germanium ditelluride in Pbcn (+4.5% shear, axes [100] and [001]) was studied in PBEsol, where its lowest optical phonon at the zone centre (negative if imaginary) equals 16.26 cm⁻¹.
ReRh<sub>2</sub> in Cmcm was studied in HSE06, where its volume equals 14 Å³ per atom.
Within rev-vdW-DF2, HfTiZnIn in P4mm (-1.2% (001) biaxial strain) is found to have a volume of 18 Å³ per atom.
Within HSE06, NbV<sub>2</sub>S<sub>6</sub> in R-3 is found to have a density of states within about 0.2 eV of the Fermi level of 0.141 states/eV per atom, a spin polarisation near the Fermi level of 91.55 % and a largest spin moment on one atom of 1.447 μB.
Mg<sub>2</sub>CdZn<sub>3</sub>Se<sub>6</sub> in P3m1 was studied in BLYP, where its theoretical band gap equals 1.1 eV.
Sr<sub>2</sub>ScAgF<sub>8</sub> in I4/mmm was studied in r²SCAN+D3(BJ)-ATM, where its volume equals 14 Å³ per atom.
In the lab, unstrained BeSe (sphalerite, F-43m) shows a density of 4.315 g/cm³. Within r²SCAN, beryllium selenide in P4<sub>2</sub>/mnm (-1% [001] uniaxial strain) is found to have a lattice constant a of 6.290 Å, a lattice constant c of 3.633 Å, a density of 4.066 g/cm³, a mean distance to the nearest neighbour of 2.206 Å, a shortest distance from Se to its first shell of neighbours of 2.206 Å and a longest distance from Se to its first shell of neighbours of 2.263 Å.
ordered GaP<sub>0.4</sub>As<sub>0.4</sub>Sb<sub>0.2</sub> in I-4m2 was studied in GFN1-xTB (tight binding) (remark: without LO-TO splitting), where its highest zone-center phonon equals 313 cm⁻¹.